HfSiC2 (P3m1); PBE (remark: without LO-TO splitting); highest zone-center phonon frequency: 808 cm⁻¹
InGaSTe (Pmn21); PET-OMAD-S (machine-learned potential) (remark: without LO-TO splitting); highest zone-center phonon frequency: 290 cm⁻¹
Al3CoRu2 (Cmmm); SevenNet-0 (machine-learned potential) (remark: without LO-TO splitting); highest zone-center phonon frequency: 304 cm⁻¹
ZrHf2CN2 (I4mm); SevenNet-0 (machine-learned potential) (remark: without LO-TO splitting); highest zone-center phonon frequency: 585 cm⁻¹
FeCrTe2 (P-3m1); SevenNet-0 (machine-learned potential) (remark: without LO-TO splitting); highest zone-center phonon frequency: 172 cm⁻¹
NbTaN2 (P-6m2); PET-OMAD-S (machine-learned potential) (remark: without LO-TO splitting); highest zone-center phonon frequency: 663 cm⁻¹
NbTa2HfC4 (C2/m); PET-OMat-S (machine-learned potential) (remark: without LO-TO splitting); highest zone-center phonon frequency: 680 cm⁻¹
Ni2GeSi (Pmc21); MACE-MPA-0 (machine-learned potential) (remark: without LO-TO splitting); highest zone-center phonon frequency: 342 cm⁻¹
EuGaAl2As (P3m1); PBEsol (remark: without LO-TO splitting); highest zone-center phonon frequency: 293 cm⁻¹
Al2Ga2P3Cl3 (C2); PET-OMat-S (machine-learned potential) (remark: without LO-TO splitting); highest zone-center phonon frequency: 422 cm⁻¹
Si3Ge2Sn (P3m1); PET-OMat-S (machine-learned potential) (remark: without LO-TO splitting); highest zone-center phonon frequency: 453 cm⁻¹
AlCuAg (Imm2); PBEsol (remark: without LO-TO splitting); highest zone-center phonon frequency: 259 cm⁻¹
Sn2CuAu (Pnnm); PET-MAD-S 1.6 (machine-learned potential) (remark: without LO-TO splitting); highest zone-center phonon frequency: 213 cm⁻¹
CdMg4S5 (I-4m2); PBEsol (remark: without LO-TO splitting); highest zone-center phonon frequency: 401 cm⁻¹
MoZrHf2C4 (C2/m); PET-OMat-S (machine-learned potential) (remark: without LO-TO splitting); highest zone-center phonon frequency: 690 cm⁻¹
PdFeZrSi2 (I-4m2); PBE (remark: without LO-TO splitting); highest zone-center phonon frequency: 506 cm⁻¹